First-principles data

| crystal | space group | system | functional | remark | result |
|---|---|---|---|---|---|
| trigonal AsB₄NP₂ | P3m1 | at 2.5 GPa | hybrid DFT (HSE06) | - | calculated band-gap energy 0.62 eV |
| Ca2Cu3PdGe2P2 | C2 | - | DFT (LDA) | - | D(E) averaged from about 0.2 eV below to about 0.2 eV above EF 0.268 states/eV per atom |
| trigonal MgPb₅Se₃Te₃ | P3m1 | -3% biaxial strain in the (11-20) plane | hybrid DFT (HSE06) | - | calculated band-gap energy 0.63 eV |
| orthorhombic carbon ditelluride | Ibam | - | HSE06+D3(BJ) | doubtful: the gap is so narrow that the bands may be crossed or inverted | calculated minimum direct band gap 0.024 eV |
| cubic Cr₃Ni intermetallic | Pm3̄n | - | PET-OMat-S (machine-learned potential) | - | Voigt–Reuss–Hill shear modulus 86.53 GPa; polycrystalline Young's modulus (Hill) 228.9 GPa; C11 383.9 GPa; C12 130.3 GPa; C44 66.70 GPa; Poisson's ratio (Voigt–Reuss–Hill average) 0.323 |
| CsBaHgBi | F-43m | - | TM | - | average volume per atom 39.8 Å³/atom |
| Ga4Sb3PS4 | Cm | - | BEEF-vdW | - | electron effective mass m* 0.40 m_0 |
| triclinic hafnium zirconium chromium carbide HfZr₂CrC₄ | P1̄ | P-1 order | HSE03 | doubtful: it includes the strain energy of another functional's geometry | energy relative to the ordered C2/m structure 6.815 meV/atom |
| PoCl2 | P4/mmm | started as Pmmm | DFT-PBEsol | - | D(E) averaged from about 0.2 eV below to about 0.2 eV above EF 0.495 states/eV per atom; mean Fermi speed 8.119 10⁵ m/s; C11 99.75 GPa; C12 14.46 GPa; C13 30.76 GPa; C33 104.3 GPa |
| tetragonal Hf₂Ti₂MoIr₃ intermetallic | I4̄m2 | +1% biaxial strain in the (001) plane | DFT (r2SCAN) | - | average volume per atom 16.4 Å³/atom |
| C9H9ClO3 | P21 | at 1.5 GPa | HSE06+D3(BJ) | - | calculated minimum direct band gap 4.207 eV; hole effective mass (harmonic mean over directions) 1.992 m_0 |
| tetragonal calcium tin nitride CaSnN₂ | P4/nmm | - | MACE-MPA-0 (machine-learned potential) | - | average volume per atom 15.9 Å³/atom |
| orthorhombic red lead | Pbam | -0.5% uniaxial strain along [100] | hybrid DFT (HSE06) | - | calculated minimum direct band gap 2.653 eV; hole effective mass (harmonic mean over directions) 0.637 m_0 |
| hexagonal zirconium arsenide Zr₅As₄ | P6₃/mcm | - | optB88-vdW | - | D(E) averaged from about 0.4 eV below to about 0.4 eV above EF 0.562 states/eV per atom |
| tetragonal Fe₅CoRh₂ intermetallic | I4/mmm | -2.25% biaxial strain in the (001) plane | CHGNet 0.3.0 (machine-learned potential) | - | average volume per atom 12.6 Å³/atom |
| monoclinic AsIn₄PSb₂ | C2 | - | DFT (r2SCAN) | doubtful: the gap is so narrow that the bands may be crossed or inverted | calculated band-gap energy 0.06 eV |
| tetragonal iron cobalt platinum nitride FeCo₂PtN | P4/mmm | - | HSE12 | - | maximum local spin moment 3.384 μB |
| monoclinic Y₂Ag₂Al₃ intermetallic | C2/m | - | DFT-PBEsol | - | formation enthalpy -0.44 eV/atom |
| cubic Ag₇Pb intermetallic | Fm3̄m | - | vdW-DF-C09 | - | lowest zone-center optical phonon frequency (negative if imaginary) 57.71 cm⁻¹ |
| rhombohedral Co₂TiCu₂ intermetallic | R3̄m | - | SevenNet-0 (machine-learned potential) | - | bulk modulus 102 GPa |
| tetragonal AlCo₂Cu₂PbTi₂ | P4̄m2 | - | SevenNet-l3i5 (machine-learned potential) | - | average volume per atom 14.0 Å³/atom |
| hexagonal FeCo₃ intermetallic | P6₃/mmc | - | PET-OMat-S (machine-learned potential) | - | Voigt–Reuss–Hill shear modulus 71.95 GPa; polycrystalline Young's modulus (Hill) 184.7 GPa; C11 268.5 GPa; C12 129.9 GPa; C13 59.10 GPa; C33 254.6 GPa |
| Heusler CuNi₂Sn | - | -1% biaxial strain in the (111) plane | CHGNet 0.3.0 (machine-learned potential) | - | energy relative to the unstrained structure 1.353 meV/atom; average in-plane stress (σxx + σyy)/2 (tensile > 0) -1.539 GPa |
| hexagonal indium antimonide | P6₃/mmc | at 1 GPa | MVS | doubtful | mean Fermi speed 7.907 10⁵ m/s |
| orthorhombic CdCu₂SeSnTe₃ | Ama2 | - | DFT (r2SCAN) | - | formation enthalpy -0.31 eV/atom |
| GaVO4 | Cmcm | on the lattice of AlVO4 | hybrid DFT (HSE06) | - | nearest-neighbor distance averaged over all atoms 1.731 Å; mean distance d_avg of the 6 nearest atoms from the Ga site 1.957 Å |
| Tl2ZnSnSe4 | I-42m | - | DFT (r2SCAN) | - | bulk modulus 29 GPa |
| Al4Nb3C6 | R-3m | - | SevenNet-l3i5 (machine-learned potential) | - | lowest zone-center optical phonon frequency (negative if imaginary) 84.67 cm⁻¹ |
| rhombohedral iron zinc lead oxide FeZnPb₂O₆ | R3 | - | hybrid DFT (HSE06) | - | total magnetic moment per atom 0.40 μB per atom |
| tetragonal Hf₅Bi₄ intermetallic | I4/m | +1.6% biaxial strain in the (001) plane, other dimensions held | DFT-PBEsol | - | D(E) averaged from about 0.2 eV below to about 0.2 eV above EF 0.981 states/eV per atom; energy relative to the unstrained structure 5.470 meV/atom; average in-plane stress (σxx + σyy)/2 (tensile > 0) 2.126 GPa |
| tetragonal Al₂FeIr₂MnNb₂ | P4̄m2 | - | DFT-PBEsol | - | total magnetic moment per atom 0.11 μB per atom |
| trigonal tin platinum sulfide Sn₃PtS₈ | P3̄m1 | - | PET-MAD-S 1.6+D3(BJ) (machine-learned potential) | - | formation enthalpy -0.58 eV/atom |